{"formula": "disilicon dinitride oxide (Si2ON2)", "sg": "Cmc21, orthorhombic", "case": "selenium at the oxygen position (Se_O)", "xc": "r²SCAN with HSE06 band edges", "remark": "the host's gap may be too narrow; the carriers probably lie mostly on the host's atoms", "transition level ε(0/+) measured from the VBM [eV]": 0.82, "transition level ε(0/+) measured down from the CBM [eV]": 5.80}
{"formula": "hexagonal boron nitride", "case": "manganese interstitial defect (Mn_i)", "xc": "DD-RSH-CAM", "remark": "a lower state may be missing; less sure for a partly filled d or f shell; this method missed its lab check", "transition level ε(+/2+) measured from the VBM [eV]": 3.44, "transition level ε(+/2+) measured down from the CBM [eV]": 3.29, "transition level ε(0/+) measured from the VBM [eV]": 4.91, "transition level ε(0/+) measured down from the CBM [eV]": 1.82, "transition level ε(-/0) measured from the VBM [eV]": 6.35, "transition level ε(-/0) measured down from the CBM [eV]": 0.38}
{"formula": "alpha-gallium(III) nitride", "case": "antisite gallium on the nitrogen sublattice (Ga_N), net spin 2 μB at charge 0 and 1 μB at charge -1", "xc": "HSE06 hybrid DFT", "transition level ε(-/0) measured from the VBM [eV]": 2.64, "transition level ε(-/0) measured down from the CBM [eV]": 0.57}
{"formula": "extra antimony atom in CH2-bridged organosilicate glass (SiCOH) with a CH2 bridge fraction of 0.25", "case": "mean over cells' lowest sites", "xc": "HSE06 on r²SCAN geometries", "remark": "not checked against measurements; the glass is a bond-switching model", "transition level ε(+/2+) measured from the VBM [eV]": 0.36, "transition level ε(0/+) measured from the VBM [eV]": 2.42, "transition level ε(-/0) measured from the VBM [eV]": 4.73}
{"formula": "W_Se in free-standing monolayer 2H-WSe2 under 2% biaxial tensile strain", "xc": "r²SCAN+rVV10 with spin–orbit coupling", "remark": "such values missed their lab check", "transition level ε(-/0) measured from the VBM [eV]": 0.99, "transition level ε(-/0) measured down from the CBM [eV]": 0.18, "absolute (0/-1) transition level (vacuum level = 0) [eV]": -4.18}
{"formula": "Cu2O", "sg": "Pn-3m", "case": "Zn on Cu's site, in its lowest form at each charge", "xc": "r2SCAN meta-GGA", "remark": "one charge would lose its carrier to a band; not checked against measurements", "transition level ε(-/0) measured from the VBM [eV]": 0.99, "pressure coefficient of ε(0/-1) − E_V [meV/GPa]": 8, "pressure coefficient of E_C − ε(0/-1) [meV/GPa]": 11}
{"formula": "Si-for-W substitution in a freestanding 2H-phase WS2 monolayer", "xc": "r²SCAN+rVV10 with spin–orbit coupling", "remark": "such values missed their lab check", "transition level ε(2-/-) measured from the VBM [eV]": 1.75, "transition level ε(2-/-) measured down from the CBM [eV]": -0.04, "absolute (-1/-2) transition level (vacuum level = 0) [eV]": -3.97}
{"formula": "O at an interstitial site in a-In2O3", "case": "at a site where it rests at charge 0 as a peroxide ion, with O bonded to In at 2.22 Å, In at 2.28 Å, In at 2.34 Å, and O bonded to In at 2.15 Å, In at 2.51 Å", "xc": "r2SCAN meta-GGA", "remark": "a learned potential made the glass; not checked against measurements, and a related check on crystals missed; one site in one model", "transition level ε(2-/0) measured from the VBM [eV]": 0.85}
{"formula": "zircon-type hafnium orthosilicate", "case": "vacancy–vacancy defect pair (V_O–V_O), in its lowest form at each charge", "xc": "DD-r²SCAN", "remark": "its two charges lie on unlike sites or axes; not checked against measurements", "transition level ε(2+/4+) measured from the VBM [eV]": 4.08, "pressure coefficient of ε(+4/+2) − E_V [meV/GPa]": -16, "pressure coefficient of E_C − ε(+4/+2) [meV/GPa]": 40}
{"formula": "wurtzite zinc(II) oxide", "case": "vacancy–hydrogen defect pair (V_O–H_i), net spin 0 μB at charge +3 and 1 μB at charge +2, in a metastable form at charge +2", "xc": "r2SCAN meta-GGA", "remark": "one charge is never the lowest (negative U); the pair isn't bound at some charges; this method missed its lab check", "transition level ε(2+/3+) measured from the VBM [eV]": 0.89, "transition level ε(2+/3+) measured down from the CBM [eV]": 0.37}
{"formula": "Al3N4Y", "sg": "Cm, monoclinic", "case": "carbon at the yttrium position (C_Y), an ordered alloy", "xc": "G0W0 from r²SCAN + r²SCAN relaxation energies", "remark": "the host's gap may be too narrow; not converged with the cell's size; not checked against measurements", "transition level ε(-/+) measured from the VBM [eV]": 3.00}
{"formula": "InAl7N8", "sg": "Cm", "case": "Pb on In's site, an ordered alloy", "xc": "r²SCAN with HSE06 band edges", "remark": "spin-orbit coupling matters here, and is left out; the host's gap may be too narrow; this method missed its lab check", "transition level ε(0/+) measured from the VBM [eV]": 3.46, "transition level ε(0/+) measured down from the CBM [eV]": 1.07, "transition level ε(-/0) measured from the VBM [eV]": 3.77, "transition level ε(-/0) measured down from the CBM [eV]": 0.76}